crystal	symmetry	case	functional	result
Cd4Te6O13Cl6	P-1	-	r²SCAN+D4	density 5.33 g/cm³; energy relative to competing phases -4 meV per atom
spinel CdAl2O4	Fd-3m	temperature: 600, carriers: holes, doping: 19	r2SCAN	relative contribution of polar optical phonons to hole scattering in the pure crystal at 600 K 76 %; polar optical phonon scattering rate of holes in the pure crystal at 600 K 235.2 per ps; deformation potential E_def of the valence band 0.4 eV; ε∞ (AMSET input) 3.4; static dielectric constant εs (AMSET input) 9.2; ħω_po 84 meV
KLiZn2As2	P-6m2	-	r2SCAN	density 3.93 g/cm³; atomisation energy per atom 2.37 eV atom⁻¹
K3SiF7	P4/mbm	-	r2SCAN	ion-clamped dielectric constant 1.95
Li2CuSi2	I4_1/amd	-	r2SCAN	E_form -0.23 eV atom⁻¹
Nb2WGe2	P4/mbm	element: Ge	a learned potential, harmonic, on a structure that the potential relaxed and DFT didn't	minimum optical mode frequency at Γ from a machine-learning force field (MLFF, imaginary modes negative) 86 cm-1; ω_max(Γ) (MLIP, no LO-TO splitting) 303 cm-1; minimum phonon frequency over cell-doubling q-points with a machine-learned interatomic potential (negative values denote imaginary frequencies) 14 cm-1; most negative phonon frequency (MLIP, 0 if no imaginary modes) 0 cm-1; highest phonon frequency from a machine-learned interatomic potential 314 cm-1; ⟨ωph⟩ (ML potential) 178 cm-1
Cs2KNaTe2	Cmcm	element: Cs	PBEsol	PBEsol ω_min over optical phonons at Γ and cell-doubling phonons 19 cm-1
VAlB4	P6/mmm	-	r2SCAN	maximum local magnetic moment 0.66 Bohr magnetons; saturation magnetization 0.00 T; absolute spin polarisation at the Fermi level 0.0 %; magnetic energy difference ΔE = E_other − EFM (lowest-energy other order) -20 meV per magnetic atom
GeAsTe	P3m1	-	r2SCAN	density 6.56 g/cm³; energy relative to competing phases 215 meV per atom; atomisation energy per atom 2.85 eV atom⁻¹; electronic density of states at the Fermi level N(EF) 0.44 per eV per atom
CsCu12Se12	Fmmm	-	r²SCAN+rVV10, from the optical spectrum	conduction-electron plasma energy 3.14 eV
Li3AlW2O9	P3c1	-	r2SCAN	atomic volume 9.6 Å^3/atom
CuAlSn2P4	I-42m	-	an optimally tuned hybrid (PBE-based)	tuned fraction of short-range exact exchange 21.8 %; spatial spread of the Wannier orbital on which the hybrid functional is tuned 0.84 Å²
CsGaSbBr7	Cm	-	r²SCAN+rVV10	atomic volume 35.0 Å^3/atom
LiBiTe2	Pmn2_1	-	r²SCAN+D4	atomic volume 32.9 Å^3/atom
BaSnGe3O9	P-6c2	-	the Bethe-Salpeter equation (on r²SCAN's bands)	total oscillator strength f_tot of the first bright exciton 0.23 per nm³; E(S1) − E(T1) 160.8 meV; oscillator strength f of the lowest-energy bright exciton, maximized over light polarization 0.7 per nm³; Eb^BSE (lowest singlet exciton) 0.632 eV; splitting between the lowest singlet and the lowest bright exciton 118 meV; energy difference ΔE between the first non-dark singlet state and the lowest singlet state 118 meV
CuScTe2	P3m1	-	r²SCAN+rVV10	magnetization M 0.00 μB/atom